Simulation summary

Crystal  Symmetry  Theory  Remark  Result
NiPd$_3$Ga$_2$  Ibam  DFT (r2SCAN)  -  ħω_p 5.39 eV; square root of the mean-square Fermi velocity 5.99 ×10⁵ m/s; figure of merit ρ$_{0λ}$ 10.6 ×10⁻¹⁶ Ω m²; plasma frequency along the direction where it is lowest 5.27 eV; largest principal plasma frequency 5.50 eV; figure of merit ρλ along the optimal transport axis 10.4 ×10⁻¹⁶ Ω m²
CsCeAgSe$_3$  P2$_1$/m  r²SCAN+rVV10  -  average Bader volume per Cs atom 38.1 Å³; average Bader volume per Ag atom 20.5 Å³; average Bader volume per Ce atom 19.5 Å³; average Bader volume per Se atom 35.8 Å³
Ag$_2$PbCuBr$_6$  P1  r²SCAN+U+rVV10  -  per-atom electron population of the occupied Ag(4d) states 9.9; E$_F$-referenced center of mass of the occupied Ag 4d partial DOS -2.71 eV; per-atom electron population of the occupied Pb(6s) states 2.0; E$_F$-referenced center of mass of the occupied Pb 6s partial DOS -7.23 eV; per-atom electron population of the occupied Pb(6p) states 1.4; per-atom electron population of the occupied Cu(3d) states 9.6
Y2Mn3Al  R-3m  DFT (r2SCAN)  -  principal component of the electric field gradient at the aluminum site 0.29 ×10²¹ V/m²; η$_Q$(Al) 0.67; Al quadrupolar coupling constant C$_Q$ (absolute value) 1.01 MHz; highest zero-field quadrupole resonance frequency of the Al nuclei 0.283 MHz
Y$_5$Pd$_2$Bi  I4/mcm  DFT (r2SCAN)  -  interband ε$_2$ at 0.5 eV 75; interband ε$_2$ at 0.75 eV 47; interband ε$_2$ at 1 eV 34; interband ε$_2$ at 1.25 eV 27; interband ε$_2$ at 1.5 eV 20; interband ε$_2$ at 2 eV 12
Mg2PdGa  P21/m  DFT (r2SCAN)  -  average Bader volume per Mg atom 6.7 Å³; average Bader volume per Pd atom 31.1 Å³; average Bader volume per Ga atom 26.1 Å³
SrO$_3$  Aea2  DFT (r2SCAN)  -  band gap pressure coefficient 9.6 meV/GPa; computed dE_g/d ln V -0.59 eV; computed change in the smallest direct energy gap per unit volumetric strain -0.59 eV; incompressibility K 61.5 GPa
Rb$_2$GaNpBr$_6$  P2$_1$/c  r²SCAN+U  -  formation enthalpy -1.7 eV per atom
Cs$_2$RbKF$_4$  P2/m  hybrid DFT (HSE06)  -  computed energy band gap 7.5 eV
LaMg3Ga2  Immm  DFT (r2SCAN)  -  per-atom electron population of the occupied La(5d) states 2.5; E$_F$-referenced center of mass of the occupied La 5d partial DOS -2.04 eV; per-atom electron population of the occupied La(4f) states 0.1; E$_F$-referenced center of mass of the occupied La 4f partial DOS -1.33 eV; per-atom electron population of the occupied Ga(4s) states 1.4; E$_F$-referenced center of mass of the occupied Ga 4s partial DOS -6.45 eV
Zr$_2$VTe$_4$  C2/m  r²SCAN+rVV10  -  C$_{44}$ 50.5 GPa; C$_{55}$ 41.4 GPa; C$_{66}$ 41.1 GPa; C$_{15}$ -16.4 GPa; C$_{25}$ 8.4 GPa; C$_{35}$ 15.5 GPa
Ba(BrO3)2  Fdd2  r²SCAN shifted to the HSE06 gap  -  direct absorption edge (α = 1 μm⁻¹) 6.28 eV; computed energy difference ΔE (absorption onset minus band gap) 0.13 eV; direct absorption edge (α = 10 μm⁻¹) 6.36 eV; α at 589 nm (direct transitions only) 0.00 per μm; ideal solar cell efficiency η (thickness L = 0.5 μm, direct absorption) 0.0 %
CaFeGa4  Pmma  DFT (r2SCAN)  -  formation enthalpy -0.3 eV per atom
Li2ZnSi  P63/mmc  hybrid DFT (HSE06)  -  computed energy band gap 0.0 eV
antiperovskite Sc$_3$SnC  -  DFT (r2SCAN)  metallic, and in good metals electrons carry most of the heat  carrier thermal conductivity at 300 K according to the Wiedemann–Franz law 29 W/m-K; Pugh's ductility index (B/G) 1.22; compressional wave velocity 6.88 km s⁻¹; shear sound velocity 4.31 km s⁻¹; average acoustic velocity 4.74 km s⁻¹; Θ$_D$ 534 K; minimum lattice thermal conductivity κ$_{min}$ 1.2 W/m-K
Pt$_2$CuZn$_3$  P$\bar{3}$m1  DFT (r2SCAN)  elastically unstable  density ρ 13.1 g/cm³
Cu$_2$AsTe$_4$  P$\bar{4}$2m  r²SCAN+rVV10  -  Cu 3d contribution to N(E$_F$) in states per eV per Cu atom 0.31; As 4s contribution to N(E$_F$) in states per eV per As atom 0.074; As 4p contribution to N(E$_F$) in states per eV per As atom 0.15; Te 5s contribution to N(E$_F$) in states per eV per Te atom 0.014; Te 5p contribution to N(E$_F$) in states per eV per Te atom 0.73
Ag$_2$Zn$_3$  R$\bar{3}$m  DFT (r2SCAN)  -  CIE L* 90; a* (CIELAB colour) 2; colour coordinate b* -1; C* value in CIELAB color space 2
Ba$_4$RhTi$_3$O$_{12}$  P3m1  DFT (r2SCAN)  -  computed energy band gap 0.0 eV
LaCu$_6$In$_6$  Immm  DFT (r2SCAN)  -  DOS(E$_F$) 0.24 per eV per atom
CrMoO$_4$F  P4/nmm  r²SCAN+U  -  AFM ordering temperature (T$_N$) 39 K; mean-field ordering temperature 68 K; paramagnetic Curie temperature θ$_p$ -87 K; spin-wave bandwidth 13 meV; highest magnon speed 6.3 km s⁻¹
MgMoF$_5$  C2/c  r²SCAN+U  -  energy separation to the next valence band of the same spin 0.28 eV
SrPt$_3$Ga$_4$  P4/mmm  DFT (r2SCAN)  -  bulk elastic modulus 110 GPa
Mg$_3$RhPt$_2$In$_3$  P$\bar{6}$2m  DFT (r2SCAN)  -  per-atom electron population of the occupied Rh(4d) states 8.6; E$_F$-referenced center of mass of the occupied Rh 4d partial DOS -2.34 eV; per-atom electron population of the occupied Pt(5d) states 9.3; E$_F$-referenced center of mass of the occupied Pt 5d partial DOS -3.09 eV; per-atom electron population of the occupied In(5s) states 1.3; E$_F$-referenced center of mass of the occupied In 5s partial DOS -5.99 eV